DFT results

According to r2SCAN+rVV10, Zn<sub>2</sub>NCl [#115] has a formation enthalpy of -0.59 eV per atom.
At the r2SCAN level, BaCa<sub>2</sub>F<sub>6</sub> [#71] shows a formation enthalpy of -4.17 eV per atom.
According to PBE, SmTl [Pm-3m] has a formation enthalpy of -0.38 eV per atom.
At the r2SCAN+rVV10 level, BiMgO<sub>2</sub>Cl [#99] shows a formation enthalpy of -2.06 eV per atom.
According to r2SCAN, Mg<sub>2</sub>Cd<sub>3</sub>Pb<sub>4</sub> [#129] has a formation enthalpy of -0.02 eV per atom.
According to r2SCAN, LaRuSi [#129] has a formation enthalpy of -0.85 eV per atom.
At the r2SCAN level, BaRhO<sub>3</sub> [#221] shows a formation enthalpy of -1.76 eV per atom.
According to r2SCAN, Ca<sub>2</sub>Ru<sub>4</sub>ZnGe<sub>3</sub> [#139] has a formation enthalpy of -0.37 eV per atom.